First-principles data

- RuO adsorbed on the Al/Ru-terminated RuAl(110) surface: RPBE//rev-vdW-DF2 (remark: the same calculation in rev-vdW-DF2 missed its lab check; some starts fell apart, so it may be short-lived) formation energy referenced to solid Ru and gas-phase H$_2$O and H$_2$ 1.30 eV
- 2H-aluminum nitride, substitutional B impurity at the Al site neighboring a N interstitial, charge +1, spin 1, about Cs symmetry, nucleus: N with 1 N at 1.27 Å, 1 B at 1.62 Å and 1 Al at 2.02 Å, part of the defect and with the most spin: r²SCAN on HSE06 geometries (remark: the ground state is unsure; the sign means little, as η is near 1) ¹⁴N quadrupole coupling constant e²qQ/h 1.00 MHz
- reaction Al(CH$_3$)$_2$ClI* + ZrI$_3$* → Zr(CH$_3$)I$_3$* + Al(CH$_3$)ClI* on Al-terminated D023-ZrAl$_3$(110): harmonic transition-state theory on RPBE//rev-vdW-DF2 (remark: the barrier may be too low, as DFT didn't follow the whole path) log10 of the forward rate constant in site⁻¹ s⁻¹ at 200 °C and unit coverages -2.0, log10 of the forward rate constant in site⁻¹ s⁻¹ at 300 °C and unit coverages 0.5, log10 of the forward rate constant in site⁻¹ s⁻¹ at 400 °C and unit coverages 2.1, base-10 logarithm of the per-site reverse rate constant in s⁻¹ at 300 °C and unit coverages -1.0
- polar orthorhombic (Pca21) Hf$_{0.5}$Zr$_{0.5}$O$_2$ with Se on 6.25% of the anion sites, cell and ions relaxed to zero stress, single Hf$_{16}$Zr$_{16}$O$_{60}$Se$_4$ SQS cell: r²SCAN+rVV10 volume/cation 34.98 Å3, average polar anion displacement relative to the fluorite structure 0.302 Å
- platinum cobaltate delafossite: PBEsol + Boltzmann transport (remark: the same calculation in r2SCAN missed its lab check; may not be converged) phonon-limited electrical resistivity along a at 673 K 6.21 μΩ-cm, phonon-limited electrical resistivity along c at 673 K 1160 μΩ-cm, average electrical resistivity over crystal directions at 673 K, phonon scattering only 9.29 μΩ-cm
- stepped Nb(110) surface with a single Sn adatom at a close-packed step: transition-state theory on PBEsol (remark: the same calculation in r2SCAN+rVV10 missed its lab check on barriers) intralayer hop rate per path on the terrace, 25 °C 1.3e+08 s⁻¹, intralayer hop rate per path on the terrace, 100 °C 8.2e+08 s⁻¹, intralayer hop rate per path on the terrace, 250 °C 6.9e+09 s⁻¹, intralayer hop rate per path on the terrace, 400 °C 2.3e+10 s⁻¹
- c-boron nitride, substitutional C impurity at the B site neighboring the H interstitial, charge -1, spin 1/2, about Cs symmetry, nucleus: B with 4 N at 1.53 to 1.57 Å, 2.21 Å from the atom with the most spin, mean of 2 alike: DD-PBE0 on HSE06 geometries (remark: this charge is never the stable one) isotropic component of the boron-11 hyperfine interaction 6.13 MHz, dipolar hyperfine coupling T of ¹¹B (A∥ = a$_{iso}$ + 2T) 1.29 MHz, ¹¹B quadrupolar coupling constant C$_Q$ -0.23 MHz, Voronoi spin population of the atom 0.012 electrons
- ScN (space group Fm-3m), in shear on (111) along [11-2], other stresses relaxed: RPBE (remark: the same calculation in r2SCAN missed its lab check; in r2SCAN an instability sets in before the peak) ideal shear strength (ISS) taken as the first peak in true stress 35.4 GPa
- amorphous La2Si2O7, reaction La-O + CH3OH → La-OCH3 + H-O of one molecule with one La-O bond, at one 2.74 Å bond picked as typical, with the attacked La bonded to 7 O, and the leaving O to 4 La at angles of 94°, 105° and 133° to the bond: PBE0-D3(BJ) on r²SCAN+rVV10 geometries (remark: the same calculation in r2SCAN+rVV10 missed its lab check on reaction energies; a learned potential made the glass; other bonds change too; the search is unsure in glasses with a metal) reaction energy relative to the gas-phase molecule and the pristine glass (negative = exothermic) 0.45 eV
- O diffusion along the Σ5 (001) twist grain boundary in bcc Mo: r2SCAN (remark: this method missed its lab check) Q ∥ [310] (incl. any defect formation) 1.06 eV, Q ∥ [-130] (incl. any defect formation) 1.06 eV
- bare TiO$_2$ rutile (110) surface, Cl atom (in Cl3Si; bonded to Si; Cl-Si 2.01 Å; one of 2 alike) of the adsorbed product of the step Si2Cl6 → SiCl3* + SiCl3* (SiCl3 = trichlorosilyl), surface concentration Γ = 0.87 nm⁻²: r²SCAN ΔSCF on r²SCAN+rVV10 geometries (remark: not checked against measurements; the product may have lower forms) Cl 2p3/2 core-level shift (CLS) from the line of Cl bound to Si in gas-phase Si$_2$Cl$_6$ -1.04 eV, Cl 2p3/2 CLS in the initial-state approximation, relative to Cl bonded to Si in isolated Si$_2$Cl$_6$ molecules -0.06 eV, final-state effect on the Cl 2p3/2 core-electron binding energy shift from Cl bonded to Si in gaseous Si$_2$Cl$_6$ -0.98 eV
- unpassivated InP(110) surface, etch step *In + *PH2 + HF(g) → *In-F + PH3(g) (HF turning PH2 into PH3; once the site has reacted with 2 HF), simulation box with 1.47 nm² in-plane area: r²SCAN+rVV10 (remark: the saddle covers only a later part of the step) μ$_⊥$(TS) − μ$_⊥$(initial surface) per cell, positive toward the vacuum 0.11 e Å